cubic TcN2 (Pa-3, No. 205) by r²SCAN → mass density 7.05 g/cm³, E_coh 4.92 eV per atom, density of states at the Fermi level 0.244 per eV per atom
tetragonal BeZnAl2As2Te2 (P-421m, No. 113) by r²SCAN → mass density 4.58 g/cm³, energy relative to competing phases 40 meV/atom, E_coh 3.37 eV per atom
R-MnO2 by r2SCAN+U → mass density 4.83 g/cm³, energy relative to competing phases -67 meV/atom; vs experiment: density = 4.874 g/cm³ (ramsdellite, from unit cell)
rhombohedral ordered GeTe0.75Se0.25 (R3m, No. 160) by r2SCAN+rVV10 → mass density 5.90 g/cm³, energy relative to competing phases 47 meV/atom, E_coh 3.36 eV per atom
cubic CsPaS3 (Pm-3m, No. 221) by r2SCAN+rVV10 → mass density 5.23 g/cm³, E_coh 5.22 eV per atom
cubic LuIn3O6 (Ia-3, No. 206) by r²SCAN → mass density 7.64 g/cm³, energy relative to competing phases 34 meV/atom, E_coh 5.15 eV per atom
hexagonal ZnMoN2 (P63/mmc, No. 194) by r²SCAN → mass density 8.03 g/cm³, energy relative to competing phases 23 meV/atom, E_coh 4.57 eV per atom
trigonal Ca2SnSe3 (P-3m1, No. 164) by r²SCAN → mass density 4.50 g/cm³, E_coh 4.15 eV per atom
orthorhombic NiAl2S3 (Cmc21, No. 36) by r²SCAN → mass density 3.28 g/cm³, energy relative to competing phases 188 meV/atom, E_coh 4.30 eV per atom
cubic CuTi27N26 (Fm-3m, No. 225), NM calculation by r²SCAN → mass density 5.48 g/cm³, E_coh 6.54 eV per atom, density of states at the Fermi level 0.388 per eV per atom
KHf2N3 (P-3m1) by r²SCAN → mass density 8.75 g/cm³, energy relative to competing phases -135 meV/atom, E_coh 6.27 eV per atom
CaSnTe2 (Fd-3m) by r2SCAN+rVV10 → mass density 5.31 g/cm³, energy relative to competing phases 53 meV/atom, E_coh 3.72 eV per atom
orthorhombic Ta5Si11 (C222, No. 21) by r²SCAN → mass density 8.74 g/cm³, energy relative to competing phases 74 meV/atom, E_coh 6.05 eV per atom, density of states at the Fermi level 0.30 per eV per atom
rhombohedral Rb3YTeO6 (R-3c, No. 167) by GGA-PBEsol → mass density 4.73 g/cm³, energy relative to competing phases 19 meV/atom
trigonal NaScMgB3 (P-3m1, No. 164) by r2SCAN+rVV10 → mass density 2.48 g/cm³, E_coh 4.81 eV per atom, density of states at the Fermi level 0.237 per eV per atom
CsNb16Si4Te8Se8 (P4/m) by r2SCAN+rVV10 → mass density 5.94 g/cm³, energy relative to competing phases -15 meV/atom, E_coh 5.49 eV per atom, density of states at the Fermi level 0.09 per eV per atom